Simulation summary

At the r2SCAN+rVV10 level, Y3ThP4(201) surface (Cmmm, no. 65) shows a surface energy σ of 1.00 J m⁻².
According to r²SCAN, Li6Nb2O7 (P-1, no. 2) has a mass density of 3.83 g/cm³, an E_hull (compound itself excluded from the hull) of 66 meV/atom and a cohesive energy E_c of 5.25 eV per atom.
According to r²SCAN, Mg2Ru3O8 (C2/m, no. 12) has a mass density of 5.63 g/cm³, an E_hull (compound itself excluded from the hull) of 103 meV/atom, a cohesive energy E_c of 5.10 eV per atom and a Fermi-level density of states of 0.15 per eV per atom.
According to r²SCAN, CaPd4Si2(100) surface (P4_2/mnm, no. 136) has a vacuum work function of 3.15 eV.
At the a constant relaxation time in r2SCAN with spin-orbit coupling level, Ba2ZnAs2 (Ibam, no. 72) (temperature: 300, doping: 20) shows a Seebeck coefficient at 300 K and an electron concentration of 10²⁰ cm⁻³ in the constant relaxation time approximation of -103 uV/K and a p-type Seebeck coefficient S (CRTA, p = 10²⁰ cm⁻³, T = 300 K) of 238 uV/K.
According to r²SCAN, the (210) surface of YPtAl (Pnma) has a surface energy σ of 1.38 J m⁻².
At the HSEsol level, ordered Ag4Hf0.125Zr0.875Se4 (I-42m, no. 121) shows a net magnetization of 0.00 μB per atom.
According to r²SCAN, Zn2Al2O5 (R3m, no. 160) (remark: or more) has a maximum eigenvalue of the hole effective-mass tensor of 50 m0.
At the r2SCAN, harmonic level, CeHf7O16 (Fm-3m, no. 225) shows a frequency of the lowest-lying optic mode at the Brillouin-zone centre (r²SCAN, imaginary taken as negative) of -235 cm⁻¹, a highest q = 0 phonon frequency from the analytic part of the r2SCAN dynamical matrix of 698 cm⁻¹, a r2SCAN frequency of the softest cell-doubling mode (imaginary shown as negative) of -123 cm⁻¹, a most negative vibrational frequency with the r2SCAN meta-GGA (0 if all frequencies are real) of -235 cm⁻¹ and a max. phonon freq. (r2SCAN) of 698 cm⁻¹.
At the r²SCAN level, CrGe15Te8Se8 (P1) shows a mass density of 5.66 g/cm³, an E_hull (compound itself excluded from the hull) of 98 meV/atom and a cohesive energy E_c of 3.23 eV per atom.
At the r2SCAN+rVV10 level, Ca3Ga2S6 (R-3m, no. 166) shows a net magnetization of 0.00 μB per atom.
According to r2SCAN+rVV10, Mg2ZnS3(010) surface (Cc, no. 9) has an ionization potential of 6.71 eV.
At the r²SCAN level, Ga2Ti5N3 (R-3m) shows a cell volume per atom of 12.2 Å3/atom.
According to r2SCAN+rVV10, Na3LiTeO5(110) surface (P-1, no. 2) (atoms: as cut) has an ionization potential (semilocal DFT) of 5.55 eV and an E_vac − E_CBM (semilocal DFT) of 2.39 eV.
At the r²SCAN level, Er2CO(10-14) surface (R-3m, no. 166) (remark: on (10−14), next to Er) shows a DFT-r2SCAN reaction barrier for H2 dissociation starting from the free molecule and clean surface of 0.025 eV, a dissociation barrier of adsorbed H2 (r2SCAN) of 0.18 eV and an E_TS for H2 dissociation in r2SCAN of 0.02 eV.
At the r²SCAN level, Al27AsP26(331) surface (F-43m, no. 216) (remark: may be polar) shows a surface energy σ of 1.31 J m⁻².